crystal	symmetry	method	photon-energy span of the optically clear window above the lowest-lying plasmon mode [eV]	width of the photon-energy range with indefinite permittivity [eV]	chroma C*	L* colour parameter	redness (a*)	yellowness (b*)
Au4 Ca3 P4	P-3m1	r2SCAN+rVV10	0.00	0.38	13	72	-12	5
Mg1 N2 Ta1	P6_3/mmc	r²SCAN	0.59	0.38	16	48	-5	-15
In1 Te1	F-43m	r2SCAN+rVV10	0.04	0.00	7	59	-3	-6
Au1 Li2 Zn1	F-43m	r²SCAN	0.00	0.00	10	94	-1	10
Ba3 Bi4 K1 O12	Pmm2	r²SCAN	0.56	0.00	20	33	-10	-17
Br2 K1	I4/mmm	r2SCAN+rVV10	2.62	4.06	0.00	67	0.00	0.00
Ga1 Li4 Zn3	P-4m2	r²SCAN	0.00	0.00	62	92	-13	60
Al1 N5 Zr4	P3m1	r²SCAN	0.00	0.53	35	93	-7	34
Li3 N1 Na1	P3m1	r2SCAN+rVV10	0.00	0.88	16	67	-14	-8
Al1 Li2 Zn1	F-43m	r²SCAN	0.20	0.00	42	57	31	-29
Cu2 K2 P1 Te1	Pmmn	r2SCAN+rVV10	0.33	0.99	21	46	-6	-20
NaHfS2	R-3m	r2SCAN+rVV10	0.94	1.29	28	39	23	-16